Computed values

Compound  Space group  Method  Remark  E$_{mix}$ (ref. CoNiB$_2$ and CoPtB$_2$, both C2/m) [meV per atom]
monoclinic PtNiCo₂B₄  Cm  RPA@r2SCAN  doubtful: the cell and its end members may not have kept one structure  10.93